Within vdW-DF3-opt2, a La-on-Ba substitution in intermetallic BaMgAu (space group P-6m2) (1 of 8 replaced) is found to have a density of electronic states g(E) within roughly 0.4 eV on either side of the Fermi level of 0.772 states/eV per atom.

Within r2SCAN, Lu2ScCuO6 (lutetium scandium copper oxide) (space group P-1) is found to have an atomic volume of 11.8 Å³/atom.

Within HSE06, a (100) slab of intermetallic Ir3Co (space group Imm2) (film 4.0 angstroms in thickness) (remark: doubtful) is found to have an electron work function of 4.68 eV.

Within HISS, the (100) surface of NbNi2Si2 (space group I4/mmm) (5.4 Å film) is found to have an electron work function of 4.86 eV.